Task: estimate the rev-vdW-DF2 result for an ordered monolayer of the amine C12H27N (R-NH2 → RNH2*, R = dodecyl) on bare wurtzite ZnO(10-10) (2.98 molecules per nm², 1 per cell) (remark: this kind of calculation missed its lab check).
Answer: coating thickness t (highest atom of the surface before coating to highest atom of the monolayer, H ignored) 9.4 angstrom

Q: What does r2SCAN give for a Zn atom (bonded to 4 O; 3.85 Å from the defect) at an O vacancy (charge +2; the missing O was bonded to 4 Zn; nearest metals Zn at 1.7 Å, Zn at 2.4 Å, Zn at 2.7 Å, Zn at 2.9 Å and In at 3.1 Å) in a-InZnO (In:Zn = 1:5) (remark: such values missed their lab check; a learned potential made the glass; includes a lasting rearrangement of the glass)?
A: The ⁶⁷Zn quadrupole coupling constant (C_Q) is 29.8 MHz and the EFG asymmetry parameter η is 0.18.

Task: estimate the PBEsol result for the band of the rock of CH3 bonded to Si (mixed with the antisymmetric Si-C stretch of CH3 bonded to Si; the 2nd highest in wavenumber of 3 such; 2 modes per cell) at the reacting site after the step O-H* + SiMe3(NMe2) → O-SiMe3* + HNMe2 on (1-102)-oriented α-Al2O3 with a hydroxylated surface (4.1 terminal and 4.1 bridging OH sites/nm²) (1.2 nm² cell) (remark: such values missed their lab check in r2SCAN+rVV10; the product may have lower forms).
Answer: intensity-weighted mean harmonic frequency 733 cm⁻¹

Q: What does HSE06 give for In_P in the vicinity of the Al2O3/InP(001) (In-terminated) interface (4.7 Å into the InP from interface 2, the lower cation-terminated (001) face of InP against Al2O3, at a site bonded to 4 In) (remark: one site in one model; this method missed its lab check)?
A: The isotropic In-115 hyperfine coupling constant of the atom with the largest spin density, charge state -1 is -80.8 MHz.

Task: estimate the RPBE on r2SCAN geometries result for Ti_{Ni} in Ni2Si [#62] (the lowest of the inequivalent sites) (remark: not checked against measurements).
Answer: heat of solution of titanium (references: bulk Ti and bulk Ni) 0.19 eV

Task: estimate the r2SCAN+rVV10 on r2SCAN geometries result for an Ru atom dissolved interstitially in amorphous GeSe (charge +2, Fermi level at mid-gap, mean over cells' lowest sites) (remark: not checked against measurements; a learned potential made the glass; the glass settled further in some cells).
Answer: dissolution energy relative to bulk Ru 0.02 eV and solution energy referenced to the isolated Ru atom -6.65 eV

Q: What does RPBE//rev-vdW-DF2 give for reaction of adsorbed Ir(acac) with adsorbed O to give adsorbed Ir(CH3C(O)CHC(CH2)O) and adsorbed OH on Ir(100) (acac: acetylacetonate) (remark: this method puts whole depositions too far uphill)?
A: The reaction energy for separately adsorbed reactants and products is -0.47 eV.

Q: What does r2SCAN+rVV10 on r2SCAN geometries give for the recoil ejection of HfF from the surface of monoclinic HfO2(-111) with a hydroxylated surface of 2.3 μ1-OH and 2.3 bridging OH per nm², in which 4.6 OH per nm² were replaced by F (kick along the outward normal to the group HfF as a whole with ligands that it shared with its neighbours, which has 5 Hf-O, 1 Hf-F and 1 F-Hf bonds to the surface and whose Hf lies 1.19 Å below the highest atom, 1.31 nm² cell at 0 K) (remark: not checked against measurements)?
A: The energy cost of removing a neutral HfF group with both fragment and surface held rigid is 22.61 eV.

Task: estimate the HISS result for a regular As-As bond with added S near the interface of Al2O3 on As-terminated In0.5Ga0.5As(001) (1.2 Å into the In0.5Ga0.5As from interface 1, the upper As-terminated (001) face of In0.5Ga0.5As against Al2O3) (remark: one site in one model; one charge is only metastable; the passivant doesn't stay bonded at the defect; includes a wider rearrangement of the stack; the same calculation in HSE06 missed its lab check).
Answer: +2/+1 CTL relative to the In0.5Ga0.5As VBM -0.29 eV, 0/-1 CTL relative to the In0.5Ga0.5As VBM 1.13 eV and 0/-2 CTL relative to the In0.5Ga0.5As VBM 0.97 eV

Task: estimate the r2SCAN result for Ni replacing Al at the Σ7 (321) symmetric tilt boundary about [-111] in CsCl-type RuAl (substituting on the most compressed Al site, one solute atom per 1.00 nm²) (remark: not checked against measurements).
Answer: E_seg relative to a substitutional site in bulk RuAl (negative if bound) -0.26 eV

Task: estimate the rev-vdW-DF2 result for Me3SiH adsorption on bare Ni(111) (coverage 1.20 per nm², intact) (remark: the same calculation in r2SCAN+rVV10 missed its lab check; at best metastable, as a reacted form is lower in r2SCAN+rVV10).
Answer: E_ad (negative values indicate attraction to the surface) -0.41 eV

Q: What does LAK on r2SCAN geometries give for an O atom (bonded to 1 In, 1 Ga and 1 Zn; 3.37 Å from the defect) at an O vacancy holding one H (charge -1; as H on metal; the missing O was bonded to 1 In and 2 Zn; nearest metals Zn at 1.7 Å, Zn at 1.9 Å, In at 2.3 Å, Ga at 3.3 Å and Ga at 3.7 Å) in amorphous In-Ga-Zn oxide (In:Ga:Zn = 1:2:1) (remark: such values missed their lab check; a learned potential made the glass; metals trap two of the electrons, and in HSE06 such forms are almost never as stable as charge +1)?
A: The nuclear quadrupole coupling constant C_Q of ¹⁷O is 4.14 MHz.

Task: estimate the RPBE//r2SCAN+rVV10 result for the reaction HF(g) → HF(surface, split or whole) on rearranged configuration of a-SiO2 with surface OH after HF adsorption at 4.1 molecules/nm² (1.45 nm² cell) (remark: not checked against measurements; a rebuilt layer, which a real surface needn't reach; one patch of a glass that a learned potential made).
Answer: ΔE_r averaged over the coverage interval starting at 2.8 nm⁻² and ending at this coverage -0.59 eV

Task: estimate the r2SCAN+rVV10 result for a rearranged form of bare monoclinic ZrO2(001), after replacing 5.6 O per nm² by S (1.07 nm² cell) (remark: a rebuilt layer, which a real surface needn't reach).
Answer: highest occupied state of the slab's upper half relative to the vacuum level -7.14 eV and local LUMO energy in the slab's upper half (vacuum level as zero) -4.72 eV

Task: estimate the RPBE//rev-vdW-DF2 result for the reaction Ru(Me-amd)2(CO)2* → Ru(CH3NC(CH3)NCH2)(Me-amd)(CO)2* + H* on Ru(0001) precovered with 13.2 Al per nm² (1.59 nm² cell, Me-amd: N,N'-dimethylacetamidinate) (remark: the barrier may be too high, as the path starts above the reactants' lowest state; the surface itself rearranges; the layer rearranges into a higher form than its reference, and a lower one may exist; the search may have missed a lower arrangement of the layer).
Answer: saddle-point energy with respect to the gaseous reactant 2.78 eV

Task: estimate the LAK on r2SCAN geometries result for an In atom (with a share of the trapped electrons; neighbours O at 2.25, 2.26, 2.28 and 2.28 Å; nearest metal Ga at 2.93 Å; 4.62 Å from the defect) at interstitial H (charge -1; as a hydroxyl; nearest metals Ga at 2.4 Å, In at 2.7 Å, Ga at 3.0 Å, Ga at 3.3 Å and Ga at 3.4 Å) in amorphous In-Ga-Zn oxide (In:Ga:Zn = 1:4:1) (remark: such values missed their lab check, which had only other elements; a learned potential made the glass; metals trap two of the electrons, and in HSE06 such forms are almost never as stable as charge +1; includes a lasting rearrangement of the glass; the sign means little, as η is near 1).
Answer: ¹¹⁵In NMR quadrupolar coupling parameter C_Q -184 MHz and EFG asymmetry parameter η 0.93

Q: What does DD-RSH-CAM give for Pb_{Ca} in cubic CaF2?
A: The nearest-neighbour Pb–F distance, charge state -3 is 2.50 angstrom, the Pb off-site displacement, q = -3 is 0.72 angstrom, the nearest-neighbour Pb–F distance, charge state -4 is 3.05 angstrom and the Pb off-site displacement, q = -4 is 0.75 angstrom.

Q: What does harmonic transition-state theory on rev-vdW-DF2 give for the reaction cyclo[C(CH3)(SiH)CHCHCHCH]* → (MeCp)* + SiH* on Si-terminated ZrSi2(021) (axes c < a < b) (remark: this method missed its lab check on barriers)?
A: The log10 k_f(200 °C) in s⁻¹ is 11.0, the log10 k_f(300 °C) in s⁻¹ is 11.6, the log10 k_f(400 °C) in s⁻¹ is 12.0 and the log10 of the reverse rate constant in s⁻¹ at 300 °C, per site at unit coverages is 4.3.

Task: estimate the HSE06 on r2SCAN geometries result for a Ga atom (bonded to 4 O; 3.86 Å from the defect) at an O vacancy with one H 2.8 Å away (charge -1; as H on metal; the missing O was bonded to 3 In and 1 Ga; the metals nearest to the vacant site are Ga at 1.4 Å, In at 2.0 Å, In at 2.5 Å, In at 3.6 Å and Ga at 3.9 Å) in amorphous In-Ga-Zn-O (In:Ga:Zn = 3:1:1) (remark: such values missed their lab check; a learned potential made the glass; metals trap two of the electrons, and in HSE06 such forms are almost never as stable as charge +1).
Answer: gallium-71 quadrupolar coupling C_Q 9.7 MHz

Task: estimate the ωB97M-V//ωB97X-D3(BJ) result for the post-reaction complex of the gas-phase protolysis Mo(OH)F5 + H2O → Mo(OH)2F4 + HF (singlet) (remark: not checked against measurements).
Answer: relative enthalpy ΔH at 298 K (isolated reactants taken as zero) -27.6 kJ/mol

Task: estimate the DD-r2SCAN result for the (V_{Si} + F_{i}) complex in 4H-SiC (on the hexagonal site of Si, net spin 0 μB at charge +1 and 1 μB at charge 0) (remark: the same atoms are lower as another defect; the spin is unsure; such values missed their lab check).
Answer: E_em^vert (e⁻ capture, initial q = +1) 2.82 eV and optical ionization energy (vertical) for hole detrapping from charge +1 0.68 eV

Q: What does r2SCAN+rVV10 give for the reaction GeH3CH3(g) → GeH2CH3* + H* (dissociative adsorption; GeH2CH3 goes to the Ge rest atom and H to the Ge adatom) at an adatom and the nearest rest atom (bare Ge and bare Ge) on clean Ge(111)-2×2 adatom surface (1.66 nm² cell)?
A: The ΔZPE‡ (transition state minus adsorbed state) is -0.06 eV, the zero-point energy correction to the transition-state energy relative to the separated reactants is -0.05 eV, the ZPE shift of the initial-state adsorption energy (before reaction) is 0.01 eV and the zero-point vibrational energy (ZPVE) correction to the reaction energy of the product relative to the separated reactants is 0.01 eV.

Q: What does RPBE give for Ti-vacancy-assisted migration of Ti-site vanadium in rocksalt TiN (path: the lowest for long-range travel) (remark: not checked against measurements)?
A: The diffusion energy barrier is 3.22 eV.

Task: estimate the ωB97X-D3(BJ) result for the reactant complex of the gas-phase ligand exchange WH(O)F3 + BH3 → WH2(O)F2 + BH2F (singlet).
Answer: molar entropy at 298 K and 1 bar referenced to the isolated reactants -163.6 J/(mol K), additional inter-reactant W–B bond distance 2.21 angstrom, Mayer bond order of the additional W–B bond between the two reactants 0.60, additional inter-reactant W–H bond distance 2.10 angstrom, Mayer bond order of the additional W–H bond between the two reactants 0.24 and additional inter-reactant H–B bond distance 1.25 angstrom